Task: estimate the DFT-PBEsol result for Y2Pt3PdSi2 [P3m1].
Answer: elastic tensor component C33 188.8 GPa, elastic tensor component C44 64.31 GPa, polycrystalline Poisson's ratio ν (Hill average) 0.326, polycrystalline longitudinal sound velocity 4.562 km/s, S-wave velocity of the polycrystalline material 2.317 km/s and Debye temperature from elastic constants 296.9 K

Task: estimate the hybrid DFT (HSE06) result for Al1 Pd3 [I4/mcm, no. 140].
Answer: elastic tensor component C33 251.9 GPa, elastic tensor component C44 61.24 GPa, polycrystalline Poisson's ratio ν (Hill average) 0.352, polycrystalline longitudinal sound velocity 4.940 km/s, S-wave velocity of the polycrystalline material 2.362 km/s and Debye temperature from elastic constants 323.8 K

Q: What does DFT-PBEsol give for La1 P2 Sc1 [R-3m, no. 166]?
A: The elastic tensor component C33 is 140.5 GPa, the elastic tensor component C44 is 68.33 GPa, the polycrystalline Poisson's ratio ν (Hill average) is 0.257, the polycrystalline longitudinal sound velocity is 5.826 km/s, the S-wave velocity of the polycrystalline material is 3.332 km/s and the Debye temperature from elastic constants is 392.4 K.

Q: What does DFT-PBEsol give for CuNbGe [I4/mmm]?
A: The elastic tensor component C33 is 281.1 GPa, the elastic tensor component C44 is 84.19 GPa, the orientationally averaged ρλ figure of merit is 24.49 10⁻¹⁶ Ω m², the ρλ perpendicular to the c-axis is 21.23 10⁻¹⁶ Ω m², the polycrystalline Poisson's ratio ν (Hill average) is 0.293 and the polycrystalline longitudinal sound velocity is 5.851 km/s.

Q: What does DFT-PBEsol give for CdAs2 [I4122] (at 4.5 GPa)?
A: The elastic tensor component C33 is 121.1 GPa, the elastic tensor component C44 is 35.23 GPa and the polycrystalline Poisson's ratio ν (Hill average) is 0.383.

Task: estimate the GAM result for lithium arsenate [I-42m, no. 121].
Answer: elastic tensor component C33 88.98 GPa, elastic tensor component C44 56.08 GPa, polycrystalline Poisson's ratio ν (Hill average) 0.250, polycrystalline longitudinal sound velocity 6.111 km/s, S-wave velocity of the polycrystalline material 3.530 km/s and Debye temperature from elastic constants 524.9 K

Q: What does DFT (r2SCAN) give for Bi1 Sc1 Zr1 [P4/nmm, no. 129]?
A: The elastic tensor component C33 is 156.1 GPa, the elastic tensor component C44 is 29.28 GPa and the polycrystalline Poisson's ratio ν (Hill average) is 0.321.

Task: estimate the hybrid DFT (HSE06) result for Al1 Ir1 O4 [I4_1md, no. 109].
Answer: elastic tensor component C33 503.8 GPa, elastic tensor component C44 143.1 GPa, polycrystalline Poisson's ratio ν (Hill average) 0.284, polycrystalline longitudinal sound velocity 7.400 km/s, S-wave velocity of the polycrystalline material 4.066 km/s and Debye temperature from elastic constants 634.3 K

Task: estimate the DFT-PBEsol result for HfWCu [P4/nmm].
Answer: elastic tensor component C33 288.2 GPa, elastic tensor component C44 83.20 GPa, polycrystalline Poisson's ratio ν (Hill average) 0.306, polycrystalline longitudinal sound velocity 4.513 km/s, S-wave velocity of the polycrystalline material 2.385 km/s and Debye temperature from elastic constants 315.8 K

Q: What does DFT-PBEsol give for Ti4AuAsC2 [P-6m2]?
A: The elastic tensor component C33 is 296.6 GPa, the elastic tensor component C44 is 73.76 GPa, the polycrystalline Poisson's ratio ν (Hill average) is 0.374, the polycrystalline longitudinal sound velocity is 5.615 km/s, the S-wave velocity of the polycrystalline material is 2.517 km/s and the Debye temperature from elastic constants is 357.5 K.

Task: estimate the DFT-PBEsol result for Au3 Rh1 V4 [I4/mmm, no. 139].
Answer: elastic tensor component C33 333.2 GPa, elastic tensor component C44 139.5 GPa, polycrystalline Poisson's ratio ν (Hill average) 0.291, polycrystalline longitudinal sound velocity 5.298 km/s, S-wave velocity of the polycrystalline material 2.876 km/s and Debye temperature from elastic constants 393.0 K

Q: What does rVV10 give for Pt1 Se3 Te1 Ti1 [P3m1, no. 156]?
A: The elastic tensor component C33 is 46.73 GPa, the elastic tensor component C44 is 15.94 GPa and the polycrystalline Poisson's ratio ν (Hill average) is 0.281.

Q: What does HSE06+D3(BJ) give for S4 Te2 Zr3 [P3m1, no. 156]?
A: The elastic tensor component C33 is 58.83 GPa, the elastic tensor component C44 is 17.30 GPa and the polycrystalline Poisson's ratio ν (Hill average) is 0.217.

Task: estimate the DFT-PBEsol result for ZrNiCuSi2 [I-4m2].
Answer: elastic tensor component C33 291.0 GPa, elastic tensor component C44 105.3 GPa, ħω_p (directional average) 4.114 eV, unscreened plasma energy in the basal plane 4.175 eV, c-axis unscreened plasma energy 3.991 eV and orientationally averaged ρλ figure of merit 17.09 10⁻¹⁶ Ω m²

Q: What does DFT-PBEsol give for N3 Nb1 Ta1 V1 [P-6, no. 174]?
A: The elastic tensor component C33 is 663.8 GPa, the elastic tensor component C44 is 174.8 GPa, the ħω_p (directional average) is 2.827 eV, the unscreened plasma energy in the basal plane is 2.882 eV, the c-axis unscreened plasma energy is 2.712 eV and the orientationally averaged ρλ figure of merit is 26.24 10⁻¹⁶ Ω m².

Q: What does DFT-PBEsol give for LiBa2AgBr6 [R3]?
A: The elastic tensor component C33 is 13.91 GPa, the elastic tensor component C44 is 6.64 GPa, the polycrystalline Poisson's ratio ν (Hill average) is 0.366, the polycrystalline longitudinal sound velocity is 2.254 km/s, the S-wave velocity of the polycrystalline material is 1.037 km/s and the Debye temperature from elastic constants is 111.3 K.